[PBEsol] amorphous SiO₂ slab bearing 4.1 OH per square nanometer of surface, band of the O-H stretch of hydrogen-bonded OH bonded to Si (one mode per cell) at the reacting site before the step O-H* + (O)2MoCl3* → (O)3MoCl2* + HCl (earlier: MoCl5 binds at O-H and loses Cl as HCl, then the grafted group loses Cl as HCl to another O-H), cell area 1.5 nm² (remark: one small patch, and a learned potential made the glass): average length of the stretching bonds = 0.990 Å